DFT results

Compound; Symmetry; System; Method; Result
Zr2TiMoN4; No. 10; -1.5% equibiaxial strain in (100); DFT-r2SCAN; cell volume per atom 10.8 Å3/atom
Pb4GaTaO8; No. 65; using the Ba4GaTaO8 cell parameters; DFT-PBEsol; conduction-band effective mass 0.39 m_e